Calculated properties

r²SCAN run on SrNaSbCl6 in P312 finished: lowest optical phonon at the zone centre (negative if imaginary) = 19.42 cm⁻¹
HSE run on Hf4ZrTiN4O6 in Cm, at 6 GPa finished: onset of strong absorption (10 per μm) = 3.848 eV, reflectance at 589 nm = 16.10 %, refractive index at 589 nm = 2.340, extinction coefficient at 589 nm = 0.000, refractive index at 193 nm = 2.585, extinction coefficient at 193 nm = 1.035